{"compound": "acetone adsorbed on bare α-Al2O3(0001)", "system": "coverage 0.73 per nm², intact", "method": "rev-vdW-DF2//r2SCAN+rVV10", "ΔE_ads (negative means binding) [eV]": -1.56}
{"compound": "amorphous SiO2 with 4.1 F per nm², with adsorbed HfBr4", "system": "adsorbed as the whole molecule, 0.69 per square nanometre", "method": "RPBE-D3//r2SCAN+rVV10", "remark": "not checked against measurements; one small patch, and a learned potential made the glass; the surface is metastable, as it has a lower form", "ΔE_ads (negative means binding) [eV]": -0.47}
{"compound": "Zr(NMe2)4 adsorbed on bare monoclinic HfO2(-111)", "system": "adsorbed as the whole molecule, 0.76 per square nanometre", "method": "HSE06-D3//r2SCAN+rVV10", "remark": "not checked against measurements", "ΔE_ads (negative means binding) [eV]": -4.03}
{"compound": "HCHO adsorbed on bare Si(100), with buckled dimers (p(2×2))", "system": "coverage 0.85 per nm², intact", "method": "rev-vdW-DF2//r2SCAN+rVV10", "remark": "the same calculation in r2SCAN+rVV10 missed its lab check", "ΔE_ads (negative means binding) [eV]": -2.38}
{"compound": "TiN(111) with 1 ML O on the next N sites, H on 1/3 of the O, and adsorbed HfI4", "system": "adsorbed as the whole molecule, 1.08 per square nanometre", "method": "r2SCAN+rVV10", "remark": "not checked against measurements; an idealized termination", "ΔE_ads (negative means binding) [eV]": -1.44}
{"compound": "AlMe2(OiPr) adsorbed on β-Si3N4(0001) with 6.0 F and 6.0 NH per nm²", "system": "adsorbed as the whole molecule, 0.67 per square nanometre", "method": "r2SCAN+rVV10", "remark": "not checked against measurements; counts from the monomer, though the vapour can be largely dimers; at best metastable, as a reacted form is lower in r2SCAN+rVV10", "ΔE_ads (negative means binding) [eV]": -0.97}
{"compound": "MoF5* on H-precovered Mo(110), 10.7 H nm⁻²", "system": "simulation cell of 1.12 nm² in the surface plane", "method": "r2SCAN+rVV10//rev-vdW-DF2", "remark": "the same calculation in rev-vdW-DF2 missed its lab check on clean surfaces; an adsorbed state may be short-lived", "binding energy to the surface (negative if bound) [eV]": -3.63}
{"compound": "HCl adsorbed on 4H-SiC(0001), with one H on each top Si atom", "system": "coverage 1.02 per nm², intact", "method": "HSE06-D3//r2SCAN+rVV10", "remark": "not checked against measurements", "ΔE_ads (negative means binding) [eV]": -0.17}